The reaction N-H* + WF6 → N-WF5* + HF (first ligand exchange) on TiN(111), with a full layer of NH in the places of the next N (slab model with a 0.93 nm² lateral cell) was studied in rev-vdW-DF2//r²SCAN+rVV10 (remark: r2SCAN+rVV10 missed its lab check on barriers; a higher saddle may lie on the way; a lower path may exist; a structure isn't fully relaxed), where its reverse barrier from the adsorbed products equals 0.27 eV.
The reaction Al(HCOO)2* + F* + HCOOH(g) → Al(HCOO)3* + HF(g) at a top Al atom (originally bonded to 5 F) on α-AlF3 (11-20) (periodic surface cell, 1.39 nm² in area) was studied in HSE06-D3(BJ)//r²SCAN+rVV10 (remark: not checked against measurements; a state may be metastable), where its reaction energy of ligand uptake equals -0.13 eV.
RuO4 adsorbed on bare GaN(10-10) (coverage 1.01 per nm², intact) was studied in RPBE-D3//r²SCAN+rVV10 (remark: not checked against measurements; the gap nearly closes, so it's sensitive to the cell and method; at best metastable, as a reacted form is lower in r2SCAN+rVV10), where its E_ad (negative values indicate attraction to the surface) equals -1.67 eV.
Within DFT-PBEsol, Bi_4/θ-TaN(0001) with 1 ML NH occupying the next N sites (most stable 3D or vertical isomer) (remark: an idealized termination) is found to have a shortest Bi-Bi internuclear distance in the cluster of 2.97 Å, a distance to the nearest surface H atom of 3.01 Å, a net atomic charge summed over the cluster, Bader method of 0.04 e, a Hirshfeld net spin population N↑ − N↓ of the cluster of 0.0 μ_B and a cluster–support adhesion energy, E_adh (gas-phase cluster fixed in the adsorbed geometry as reference, positive for binding) of 0.26 eV.
Within r²SCAN+rVV10//rev-vdW-DF2, the reaction TiF4* + H* → TiF3* + HF* on Si/Ti-terminated C54-TiSi2(131) (axes a < b < c) (remark: this method puts whole depositions too far uphill) is found to have a reaction energy relative to isolated adsorbed species, without coadsorbate interactions of 0.56 eV.
an Ni atom inserted into amorphous SnO2 (q = +2 e, Fermi level in mid-gap, arithmetic mean over the global-minimum sites of the cells) was studied in DD-PBE0 on r²SCAN geometries (remark: not checked against measurements; a learned potential made the glass; charge or spin leaves the guest in some cells; an electronic state is unsure), where its solution energy (atomic Ni reference) equals -7.52 eV.
Within rev-vdW-DF2, the reaction NH3* + I* → NH2* + HI* on Mo(321) precovered with 6.3 I per nm² (1.11 nm² cell) is found to have a r(N···H) of the scissile bond in the transition structure of 1.48 Å, a forming H-I bond distance at the TS of 1.81 Å, an abs(ν_imag) at the TS, rigid slab of 654 cm^-1, a net charge on the adsorbate at the saddle point (Bader partitioning) of -0.56 e and a ΔZPE‡ (forward) of -0.18 eV.
La on Zr's site next to La on Zr's site in monoclinic ZrO2 (P21/c) (charge -1, spin 1/2, about C1 symmetry, nucleus: La with 7 O at 2.21 to 2.54 Å, part of the defect, 2.54 Å from the atom with the most spin) was studied in hybrid DFT (HSE06) (remark: this charge is never the stable one), where its ∫(ρ↑ − ρ↓) dV over the atom's Voronoi cell equals 0.004 electrons, its s-projected spin magnetization within the atom's PAW sphere equals 0.001 electrons, its spin-up minus spin-down p occupation in the atom's PAW sphere equals 0.005 electrons and its atomic d spin population ρ_d (PAW sphere) equals -0.003 electrons.
A Tc_Si center in zinc-blende Si0.5Ge0.5 (F-43m) (an ordered alloy, charge 0, spin 1/2, about D2d symmetry, nucleus: Si with 4 Ge at 2.40 to 2.41 Å, 3.93 Å from the atom with the most spin, mean of 4 alike) was studied in hybrid DFT (HSE06) (remark: the isotropic part lacks core polarization), where its smallest-magnitude principal value of the ²⁹Si hyperfine tensor equals -22.3 MHz, its ²⁹Si principal hyperfine coupling constant (intermediate in magnitude) equals -22.4 MHz and its largest-magnitude principal component of A(²⁹Si) equals -29.2 MHz.
Within DFT (r2SCAN), Cl at the (11-24)[1-100] symmetric tilt grain boundary of hcp Ru (replacing the least crowded ruthenium atom, one solute atom for every 0.65 nm²) (remark: this method missed its lab check) is found to have a solute segregation energy, referenced to a substitutional site in bulk Ru (negative values favour segregation) of -1.77 eV.
CH3 at Si-terminated MoSi2(112) (tetragonal polymorph) precovered by 2.4 (CH3)3CN per nm² (slab area 1.65 × 10⁻¹⁴ cm² per cell) was studied in rev-vdW-DF2 (remark: this method missed its lab check on clean surfaces; the clean surface's cell may differ in width), where its coverage-induced change in adsorption energy from the clean surface (positive if weaker) equals 0.34 eV.
Within DFT (r2SCAN), heavily doped InAs (F-43m) with 1.56% substitution of In by Pb ([Pb] = 2.8×10²⁰ cm⁻³) (ordered neutral dopants, undoped-host lattice (r2SCAN+rVV10), site sym. -43m) (remark: not checked against measurements) is found to have a mean nearest-neighbour distance of lead of 2.758 Å, a deviation of the lead position from the ideal site of 0.00 Å and a mean nearest-neighbour distance at the substitution site in the pristine host of 2.634 Å.